{"formula": "oxygen vacancy in TaN(001)/amorphous SiO2/TaN(001) capacitor stack with 4.0 nm⁻² of additional oxygen", "case": "5.9 angstrom from the electrode's outer atomic plane at interface no. 1, inside non-crystalline SiO2, bonding partners 2 Si, 8.0×10¹³ per square centimetre", "xc": "LAK", "remark": "one site in one model; in the electrode's N vacancy, the O ends in a void beside the site; not checked against measurements", "ΔE_scav for O from this site to an interstitial position in the bulk-like part of the electrode (< 0 favourable) [eV]": 3.51, "O scavenging energy, site to pre-existing electrode N vacancy (negative if favorable) [eV]": 3.83}